DFT results

| formula | space group | case | theory | off-diagonal share of the lattice thermal conductivity at 300 K in an MLIP-based BTE calculation [%] | fractional four-phonon scattering rate Γ4/Γ_tot of heat-carrying phonons at 300 K from the Boltzmann transport equation (BTE) using an ML interatomic potential [%] | phonon mean free path at which the normalized cumulative κL reaches 0.5 (BTE with an MLFF, T = 300 K) [nm] | phonon thermal conductivity along a at 300 K from the BTE with MLIP force constants [W/m-K] | lattice thermal conductivity along the b axis at 300 K from the Boltzmann transport equation with a machine-learning potential [W/m-K] | lattice thermal conductivity along [001] at 300 K obtained by solving the BTE with MLIP force constants [W/m-K] |
|---|---|---|---|---|---|---|---|---|---|
| Zn2SiSe4 | I-4 | temperature: 300 | Boltzmann equation in PET-MAD, on a structure that the potential relaxed and DFT didn't | 0.86 | 6.2 | 91.1 | 7.75 | 7.75 | 6.38 |
| Mg2GaPN4 | #31 | temperature: 300 | Boltzmann equation in PET-MAD, on a structure that the potential relaxed and DFT didn't | 0.57 | 1.8 | 172.2 | 41.65 | 32.17 | 46.14 |